First-principles data

Formula & System & Method & Result \\
\hline
SiHN(C(CH3)(NCH3))(CH3) on a (111)-oriented Cu surface & - & rev-vdW-DF2 & minimum bond length from adsorbed-species nitrogen to surface copper 2.06 angstrom; minimum bond length from adsorbed-species silicon to surface copper 2.26 angstrom; maximum C–N bond distance in the adsorbate 1.47 angstrom; adsorbate C–C bond length 1.51 angstrom; r(N–Si) within the adsorbate 1.81 angstrom; r(Si–H) within the adsorbate 1.51 angstrom \\
N2H4 adsorbed on bare Cu2O(111) & coverage 0.81 per nm², intact & r²SCAN+rVV10 & min. d(N–Cu), adsorbate N to surface Cu 1.91 angstrom; closest H···O hydrogen-bonding contact, adsorbate N-H as donor 2.11 angstrom; maximum change in N–N bond length upon adsorption 0.036 angstrom; largest adsorption-induced change in N-H bond length 0.012 angstrom \\